Simulation summary

## TlFeBr3 (Pnma)
PBEsol results
cell volume per atom: 26 Å^3/atom

## Al3NiTa2 (No. 166)
WC results
density of states N(E) averaged over approximately E_F ± 0.4 eV: 0.568 states/eV per atom

## Cu2ZnSnSe4 (I-42m), Y substituting for Sn, 1 in 4
LDA results
remark: doubtful: it includes the strain energy of another functional's geometry
substitutional energy: -2.4 eV

## CaCu5-type Ni5Yb
r2SCAN results
remark: 4f moments left out
density of states N(E) averaged over approximately E_F ± 0.4 eV: 1.010 states/eV per atom
electron spin polarization in an energy window around E_F: -61.85 %
largest atomic spin magnetic moment: 0.555 μB

## Pt3Ag (C2/m)
PBEsol results
remark: doubtful: it relaxed to a cell whose proportions differ from the given one's by over 8%
density of states N(E) averaged over approximately E_F ± 0.4 eV: 1.095 states/eV per atom

## Sr2SiF8 (No. 12)
PET-MAD-S 1.6 (machine-learned potential) results
remark: without LO-TO splitting
highest phonon wavenumber at q = 0 (without LO–TO splitting): 807 1/cm

## Sn2AlHf5 (No. 15), v_Sn (q = 0) center, 32-atom cell
r2SCAN results
density of states N(E) averaged over approximately E_F ± 0.4 eV: 0.818 states/eV per atom

## NiCoFe3 (No. 160), (11-20) surface, 6.1 Å film
PBEsol results
remark: not the ground state
⟨d_NN⟩: 2.370 Å
distance between the top and bottom atomic planes of the slab: 5.125 Å
shortest interatomic distance d_min: 2.296 Å